First-principles data

Calculations on Al-site Y next to Al-site Si (Y_Al–Si_Al) in alpha-Al2O3 (in the q = +1 charge state) with r2SCAN (remark: such values missed their lab check, which had only other elements) yield an initial-state EB(defective) − EB(pristine) for Al 2p, averaged over 2 atoms 2.9 Å from the defect center of 0.43 eV and an initial-state EB(defective) − EB(pristine) for Al 2p, averaged over 3 atoms 3.0 Å from the defect center of 0.36 eV.

Calculations on Al-site Sc next to Al-site Hf (Sc_Al–Hf_Al) in Al1 N1 (in the q = +1 charge state) with r2SCAN (remark: such values missed their lab check, which had only other elements) yield an initial-state ΔBE(Al 2p) vs. defect-free crystal (single atom at r = 2.7 Å from defect center) of 0.45 eV, an initial-state ΔBE(Al 2p) vs. defect-free crystal (single atom at r = 2.8 Å from defect center) of 0.45 eV, an initial-state ΔBE(Al 2p) vs. defect-free crystal (single atom at r = 3.7 Å from defect center) of 0.58 eV, an initial-state ΔBE(Al 2p) vs. defect-free crystal (single atom at r = 4.1 Å from defect center) of 0.24 eV, an initial-state EB(defective) − EB(pristine) for Al 2p, averaged over 2 atoms 4.4 Å from the defect center of 0.33 eV and an initial-state ΔBE(Al 2p) vs. defect-free crystal (single atom at r = 6.1 Å from defect center) of 0.55 eV.